{"formula": "GeSiO4", "sg": "Cmmm", "case": "neutral O vacancy (next to 2 Ge and 1 Si), 24-atom cell, from the pure elements", "xc": "MACE-MPA-0 (machine-learned potential)", "defect formation enthalpy ΔHf [eV]": 5.09}
{"formula": "AlIn4P4As", "sg": "Cm, monoclinic", "case": "neutral native arsenic interstitial, 30-atom simulation cell, with respect to the elemental phases", "xc": "GGA-PBE", "remark": "doubtful: it includes the strain energy of another functional's geometry", "defect formation enthalpy ΔHf [eV]": 2.65}
{"formula": "B2 RuAl", "sg": "Pm-3m", "case": "neutral Al-on-Ru antisite, 32-atom cell, Ru-rich", "xc": "PET-OMat-S (machine-learned potential)", "defect formation enthalpy ΔHf [eV]": 1.35}
{"formula": "BiAgBa", "sg": "P63/mmc, hexagonal", "case": "neutral hydrogen in an interstitial position, 24-atom simulation cell, with respect to the elemental phases", "xc": "r²SCAN+D3(BJ)", "defect formation enthalpy ΔHf [eV]": 0.54}
{"formula": "Sn2S2SeTe", "sg": "P3m1, trigonal", "case": "neutral tin vacancy defect (next to 3 Se and 3 Te), 24-atom supercell, -0.75% in-plane biaxial strain, (0001)-oriented in the ordered crystal's frame, pure-element reservoirs", "xc": "optB88-vdW", "remark": "doubtful: it includes the strain energy of another functional's geometry", "defect formation enthalpy ΔHf [eV]": 1.43}
{"formula": "rhombohedral TiBaO3", "sg": "R3m, rhombohedral", "case": "neutral barium vacancy defect, 35-atom simulation cell, with respect to the elemental phases", "xc": "MACE-MPA-0 (machine-learned potential)", "defect formation enthalpy ΔHf [eV]": 8.18}
{"formula": "ZrHfO4", "sg": "P-4m2, tetragonal", "case": "neutral zirconium vacancy defect, 24-atom supercell at -0.75% equibiaxial strain parallel to (001), pure elements as reservoirs", "xc": "GGA-PBEsol", "remark": "doubtful: it includes the strain energy of another functional's geometry", "defect formation enthalpy ΔHf [eV]": 16.37}
{"formula": "Al2NP", "sg": "P3m1, trigonal", "case": "neutral oxygen in an interstitial position, 36-atom supercell, -2% in-plane biaxial strain, (0001)-oriented in the ordered crystal's frame, pure-element reservoirs", "xc": "SevenNet-l3i5 (machine-learned potential)", "defect formation enthalpy ΔHf [eV]": -2.13}
{"formula": "Cd2SSe", "sg": "P3m1, trigonal", "case": "neutral cadmium vacancy defect (next to 3 S and 1 Se), 36-atom simulation cell, with respect to the elemental phases", "xc": "GGA-PBE", "remark": "doubtful: it includes the strain energy of another functional's geometry", "defect formation enthalpy ΔHf [eV]": 3.39}
{"formula": "InGa5PAs5", "sg": "P3m1", "case": "neutral Ga vacancy (site 5 of 5), 36-atom cell, from the pure elements", "xc": "PET-OMat-S (machine-learned potential)", "defect formation enthalpy ΔHf [eV]": 1.79}
{"formula": "ZnMg2O3", "sg": "P-3m1, trigonal", "case": "neutral antisite magnesium on the zinc sublattice, 24-atom simulation cell, with respect to the elemental phases", "xc": "LAK", "remark": "doubtful: it includes the strain energy of another functional's geometry", "defect formation enthalpy ΔHf [eV]": -2.80}
{"formula": "ScGaO3", "sg": "Cm, monoclinic", "case": "neutral oxygen vacancy defect (next to 1 Ga and 3 Sc), 30-atom simulation cell, with respect to the elemental phases", "xc": "r²SCAN", "defect formation enthalpy ΔHf [eV]": 6.13}
{"formula": "W5S6Se4", "sg": "Cm", "case": "neutral S vacancy (site 5 of 6), 30-atom cell, from the pure elements", "xc": "PET-OMat-S+D3(BJ) (machine-learned potential)", "defect formation enthalpy ΔHf [eV]": 3.71}
{"formula": "Al2PAs", "sg": "Cm, monoclinic", "case": "neutral arsenic vacancy defect (site 3 of 3), 48-atom simulation cell, with respect to the elemental phases", "xc": "revTPSS", "remark": "doubtful: it includes the strain energy of another functional's geometry", "defect formation enthalpy ΔHf [eV]": 3.95}
{"formula": "SiGe", "sg": "P3m1, trigonal", "case": "neutral native germanium interstitial, +1.5% equibiaxial strain in (0001) ∥ cubic {111}, supercell size: 24 atoms, μ at the Ge-rich limit", "xc": "SCAN", "remark": "doubtful: it includes the strain energy of another functional's geometry", "defect formation enthalpy ΔHf [eV]": 3.66}
{"formula": "HfSSe", "sg": "P2/m, monoclinic", "case": "neutral native hafnium interstitial, 24-atom simulation cell, with respect to the elemental phases", "xc": "GGA-PBE", "remark": "doubtful: it includes the strain energy of another functional's geometry", "defect formation enthalpy ΔHf [eV]": -0.47}
{"formula": "Pt4Ge3Si3", "sg": "P-6m2", "case": "neutral Ge vacancy (7-fold site), 30-atom cell, from the pure elements", "xc": "PET-OMat-S (machine-learned potential)", "defect formation enthalpy ΔHf [eV]": 0.61}
{"formula": "AlSc2YN4", "sg": "P2/m, monoclinic", "case": "neutral scandium vacancy defect (site 2 of 2), 32-atom simulation cell, with respect to the elemental phases", "xc": "GGA-PBEsol", "remark": "doubtful: the cell's symmetry or starting geometry may have kept it from a lower structure", "defect formation enthalpy ΔHf [eV]": 7.91}
{"formula": "SnGe4STe4", "sg": "Cm, monoclinic", "case": "neutral germanium vacancy defect (site 3 of 4), 30-atom simulation cell, with respect to the elemental phases", "xc": "rVV10", "defect formation enthalpy ΔHf [eV]": 1.04}
{"formula": "LiKTe", "sg": "P4/nmm, tetragonal", "case": "neutral oxygen in an interstitial position, 24-atom supercell at -1% equibiaxial strain parallel to (001), pure elements as reservoirs", "xc": "SevenNet-0 (machine-learned potential)", "defect formation enthalpy ΔHf [eV]": -1.14}
{"formula": "Ti2SiGe", "sg": "P2/m, monoclinic", "case": "neutral antisite silicon on the titanium sublattice, 24-atom supercell, +1.5% in-plane biaxial strain, (001)-oriented in the ordered crystal's frame, pure-element reservoirs", "xc": "PET-OMat-S (machine-learned potential)", "defect formation enthalpy ΔHf [eV]": 1.68}
{"formula": "MoWS4", "sg": "P-3m1, trigonal", "case": "neutral molybdenum vacancy defect, 48-atom simulation cell, with respect to the elemental phases", "xc": "r²SCAN+rVV10", "remark": "doubtful: it includes the strain energy of another functional's geometry", "defect formation enthalpy ΔHf [eV]": 7.09}
{"formula": "TaMo3S6Se2", "sg": "P3m1, trigonal", "case": "neutral molybdenum vacancy defect (site 3 of 3), 36-atom simulation cell, with respect to the elemental phases", "xc": "PBE+D3(BJ)", "defect formation enthalpy ΔHf [eV]": 6.76}
{"formula": "Ga4CaO7", "sg": "C2/c, monoclinic", "case": "neutral gallium vacancy defect (site 2 of 2), 24-atom simulation cell, with respect to the elemental phases", "xc": "MACE-MPA-0 (machine-learned potential)", "defect formation enthalpy ΔHf [eV]": 9.32}